Computed values

a parallel bilayer of BN in Ab Bc stacking, at +1% biaxial strain, sites lettered from the bottom, anions in capitals
functional: rev-vdW-DF2
remark: not checked against measurements; sensitive to the choice of valence shells
interlayer gap Δz between the interfacial atomic planes: 3.284 angstrom

Ga2O3 (amorphous), Ga atom (bonded to 4 O; to 5 O without the defect; 2.26 Å from the defect) at an O vacancy (charge 0; the missing O was bonded to 4 Ga; nearest metals Ga at 1.5 Å, Ga at 1.8 Å, Ga at 2.3 Å, Ga at 2.3 Å and Ga at 3.4 Å)
functional: r2SCAN
remark: such values missed their lab check; a learned potential made the glass
⁷¹Ga C_Q: 19.2 MHz
asymmetry ηQ of the quadrupole coupling tensor: 0.57